Formula	Symmetry	Case	Functional	Result
KNaTeBr6	P312	(11-20) surface, 11.0 Å film	r²SCAN	mean distance to the nearest neighbour 2.749 Å; distance between the film's outermost nuclei 11.31 Å; shortest distance between two atoms 2.534 Å
RuCo3 (10-10) surface	P-3m1	slab thickness = 11.1 Å	r²SCAN	magnetic moment 1.37 μB per atom
GaAl3BAs5 (11-20) surface	R3m	slab thickness = 5.8 Å	GGA-PBEsol	work function 4.78 eV
Al2PAs	C2/m	neutral V(P), supercell size: 32 atoms	r2SCAN+SOC	density of states within about 0.4 eV of the Fermi level 0.123 states/eV per atom
HfTiNi2Cu2Ga2	P-4m2	-	rev-vdW-DF2	density of states within about 0.4 eV of the Fermi level 0.450 states/eV per atom
VTeSe4	P-1	atomically thin sheet, 1 monolayer	rVV10	electron affinity 5.03 eV
Fe4GaGe3	R3	neutral V(Ga), supercell size: 32 atoms	PBEsol+DMFT	largest lasting moment of a d shell in the paramagnet 1.146 μB; largest instantaneous moment of a d shell 2.005 μB
TlTaF6	R-3m	(11-20) surface, 11.6 Å film	SevenNet-0 (machine-learned potential)	surface energy 0.10 J/m²